crystal	functional	remark	reaction enthalpy at 298 K [kJ/mol]
gas-phase reaction AlBr3 + NH3 → AlBr2(NH2) + HBr	r2SCAN-D4//PBE0-D3(BJ)	not checked against measurements	51.9
the gas-phase ligand exchange MoOCl4 + AlH(CH3)2 → MoH(O)Cl3 + Al(CH3)2Cl	PBE0-D3(BJ)//ωB97X-D3(BJ)	not checked against measurements	-119.1